Computed values

## Co3Ni2Si10 in C2/m
DFT (LDA) results
remark: doubtful: it includes the strain energy of another functional's geometry
formation energy from the elements: -0.59 eV per atom

## AuAlS2 in R3m
DFT-PBEsol results
volumetric mass density: 5.554 g/cm^3
average nearest-neighbor distance: 2.301 angstrom
lattice parameter along the a axis: 4.008 angstrom
c lattice constant: 18.57 angstrom
avg. NN distance at the S site (4 neighbors): 2.431 angstrom